Simulation summary

At the r2SCAN+rVV10 level, wurtzite ZnO:Be with 1 Be on the Zn sublattice, 16 formula units per cell (fully relaxed) (remark: not checked against measurements; the wurtzite cell's phonons weren't tested) shows an energy relative to the rock-salt phase of -210.6 meV per formula unit.
According to r2SCAN+rVV10, wurtzite MgO with 8 Zn for Mg in 16 formula units (one quasi-random cell, stress-free) (remark: not checked against measurements; the wurtzite cell's phonons weren't tested) has an energy relative to the rock-salt phase of 58.4 meV per formula unit.
At the GGA-PBEsol level, wurtzite MgO:Zn with 4 Zn on the Mg sublattice, 16 formula units per cell (single SQS, relaxed to zero stress) (remark: not checked against measurements; the wurtzite cell's phonons weren't tested) shows an energy relative to the rock-salt phase of 79.8 meV per formula unit.